Simulation summary

* HfZrS2Se2 [P2/m], P substituting for Se (next to 3 Zr), 1 in 8: rVV10 calculated E_gap (HOMO-LUMO) 0.000 eV
* stibnite antimony trisulfide, Hg substituting for Sb (Hg_Sb) (3-fold site), 1/16 substitution: r2SCAN+D3(BJ) substitutional energy 1.55 eV
* orthorhombic HfNb₃CN₂ [Imm2], (100)-oriented surface, 11.0 Å slab: LDA (remark: doubtful: it includes the strain energy of another functional's geometry) γ_surf 2.25 J/m2
* orthorhombic Ga₅N₂P₃ [Imm2], (100)-oriented surface, 3.6 Å slab: r2SCAN+D3(BJ) conduction band minimum below the vacuum level 3.47 eV
* CaY3Pt8 [P3m1], Cu substituting for Pt (site 2 of 4), 1 in 24: r2SCAN+rVV10 average DOS within approximately ±0.4 eV of the Fermi level 0.560 states/eV per atom
* LaCoAl6 [P4/mmm], Zn substituting for Al (5-fold site), 1 in 24: r²SCAN a 4.203 Å, unit-cell edge length c 8.333 Å, mean distance between the dopant and its 5 nearest neighbours 2.569 Å, per-atom volume change ΔV/V0 -0.577 %
* tetragonal TiRhCu₂ [I4/mmm], (100)-oriented surface, 7.1 Å slab: HSE06 calculated energy gap 0.00 eV
* orthorhombic DyNiSi₂ [Cmcm]: PBEsol (remark: not the ground state) a 3.949 Å, unit-cell edge length b 16.25 Å, unit-cell edge length c 3.940 Å, crystallographic density Dx 7.287 g/cc, avg. NN distance rNN 2.438 Å, shortest nearest-neighbor distance 2.238 Å
* LaZnPO [P4/nmm], (101) surface, 10.9 Å film: AM05 calculated direct gap Eg,dir 1.079 eV [lab value: bulk LaZnPO (P4/nmm): band gap = 1.5 eV (approximate)]
* Nb3S4 [P-3m1], Zr substituting for Nb (site 1 of 2), 1 in 12: r2SCAN+D3(BJ) a 3.294 Å, unit-cell edge length c 12.71 Å, mean distance between the dopant and its 6 nearest neighbours 2.563 Å, per-atom volume change ΔV/V0 0.864 %
* rhombohedral BaMgPdAl [R3m], Ga substituting for Al (Ga_Al), 1/8 substitution: PET-OMAD-S (machine-learned potential) substitutional energy -0.26 eV
* monoclinic In₃NAsSb [Cm]: PBEsol average volume per atom 25.4 Å3/atom
* tetragonal Cu₂MnSiSe₄ [I4̄2m], B substituting for Si (B_Si), 1/4 substitution: PBEsol+DMFT long-time d-shell moment in the paramagnet (maximum over sites) 4.789 μB, maximum instantaneous local moment of a d shell 4.812 μB
* RbNaZnS2 [C2/c], (100) surface, 10.1 Å film: HISS+SOC (remark: doubtful: it includes the strain energy of another functional's geometry) γ_surf 0.52 J/m2
* monoclinic Fr₂GeAs₂ [C2/c], neutral Ge-on-As antisite defect (Ge_As), 30 atoms per supercell, pure elements as reference: r2SCAN+D3(BJ)-ATM E_f 1.30 eV
* Sc4AuGa3 [P4/mmm], neutral Au-on-Ga antisite (site 2 of 2), 32-atom cell, from the pure elements: PET-OMAD-S (machine-learned potential) E_f -0.36 eV